First-principles data

According to PBEsol, ordered K₀.₅Cs₀.₅Cl₀.₅I₀.₅ (P4/mmm) (under 1 GPa) has a lattice constant a of 5.014 Å, a lattice constant c of 6.724 Å, a density of 3.284 g/cm³, a mean distance to the nearest neighbour of 3.362 Å, a shortest distance from Cl to its first shell of neighbours of 3.362 Å and a longest distance from Cl to its first shell of neighbours of 3.546 Å.
According to HSE06, lithium silver oxide (LiAgO) (C2/c) (under 2.5 GPa) has a calculated band gap of 1.84 eV.